Calculated properties

Ga4Cu3Mn9 (001) surface (P4/mmm, tetragonal) by r2SCAN → E_surf 1.71 J/m²
SmS (Fm-3m, cubic) by PBEsol → modulus of elasticity in shear 44 GPa, Young's modulus (Y) 116 GPa; vs experiment: shear modulus 36.5 GPa (NaCl type, polycrystal), Young's modulus 88.18 GPa (NaCl type, polycrystal)
Ag2Pd5Si3 (Pmc21, orthorhombic) by r2SCAN → crystallographic density Dx 9.33 g cm⁻³, energy above the convex hull of competing phases 37 meV atom⁻¹, E_coh 4.50 eV/atom, DOS(EF) 0.19 per eV per atom
linzhiite (FeSi2) by OFR2 → crystallographic density Dx 5.07 g cm⁻³, DOS(EF) 0.36 per eV per atom; vs experiment: density 4.74 g/cm³ (tetragonal, 298 K)
Ti6Sc5Mg7S24 (P-3m1, trigonal) by r2SCAN → cell volume per atom 20.6 Å³/atom
MnTa7Ti4 (P4/mmm, tetragonal) by r2SCAN → modulus of elasticity in shear 47 GPa, Young's modulus (Y) 127 GPa
ScZn2LiS4 (P3m1, trigonal) by r²SCAN+rVV10 → crystallographic density Dx 3.30 g cm⁻³, E_coh 4.12 eV/atom
ScNi3F15 (R32, rhombohedral) by r2SCAN → calculated bandgap energy 1.22 eV